DFT results

[r2SCAN+U] (NH4)3Cu4F11 in C2: magnetic moment = 0.0 Bohr magnetons per atom
[r2SCAN+U] Ga₃VO₆ in C2/c, monoclinic: magnetic moment = 0.0 Bohr magnetons per atom
[r2SCAN] B₆O in Cmcm, orthorhombic: magnetic moment = 0.0 Bohr magnetons per atom
[r2SCAN] Mg₃B₆C₈ in P2₁/c, monoclinic: magnetic moment = 0.0 Bohr magnetons per atom
[r2SCAN+D4] Sb in Cmce: magnetic moment = 0.0 Bohr magnetons per atom
[PBEsol] ScAuSn₄ in R3m, rhombohedral: magnetic moment = 0.0 Bohr magnetons per atom
[r2SCAN+rVV10] Cs₂ErInBr₆ in P2₁/c, monoclinic (remark: 4f moments left out): magnetic moment = 0.0 Bohr magnetons per atom
[r2SCAN+U] Cr₂(OH)₃Cl₃ in Cm, monoclinic (remark: the magnetic order is undecided): magnetic moment = 0.5 Bohr magnetons per atom
[r2SCAN+rVV10] BaAl2O(BO3)2 in R32: magnetic moment = 0.0 Bohr magnetons per atom
[r2SCAN] InTi₂Se₄ in Fd3̄m, cubic (remark: the magnetic order is undecided): magnetic moment = 0.4 Bohr magnetons per atom
[r2SCAN+rVV10] BiAuHfTe4 in P63mc: magnetic moment = 0.0 Bohr magnetons per atom
[r2SCAN+rVV10] AgCu₂AsO₄ in I4/mcm, tetragonal: magnetic moment = 0.0 Bohr magnetons per atom
[r2SCAN] LiZn₃PN₄ in P4̄3m, cubic: magnetic moment = 0.0 Bohr magnetons per atom
[r2SCAN] Ca₃Al₂F₁₂ in Ia3̄d, cubic: magnetic moment = 0.0 Bohr magnetons per atom
[r2SCAN+rVV10] BN in F4̄3m, cubic: magnetic moment = 0.0 Bohr magnetons per atom
[r2SCAN] PdTe₂ in Pa3̄, cubic: magnetic moment = 0.0 Bohr magnetons per atom
[r2SCAN+rVV10] NiMnTe₃ in P3m1, trigonal: magnetic moment = 0.0 Bohr magnetons per atom
[r2SCAN] ZnGa₂GeN₄ in Pmn2₁, orthorhombic: magnetic moment = 0.0 Bohr magnetons per atom
[r2SCAN+rVV10] CoGaSe₃ in C2/m, monoclinic: magnetic moment = 0.0 Bohr magnetons per atom
[r2SCAN] Cu₃V₄O₁₂ in Im3̄, cubic: magnetic moment = 0.1 Bohr magnetons per atom
[r2SCAN] W₂N₃ in P6̄2m, hexagonal: magnetic moment = 0.0 Bohr magnetons per atom
[r2SCAN] Sr3ZrO5 in P-6m2: magnetic moment = 0.0 Bohr magnetons per atom
[r2SCAN] In₂AlN₂ in P4₂/mmc, tetragonal: magnetic moment = 0.0 Bohr magnetons per atom
[r2SCAN] Ba₄Be₄Si₁₉ in R3c, rhombohedral: magnetic moment = 0.0 Bohr magnetons per atom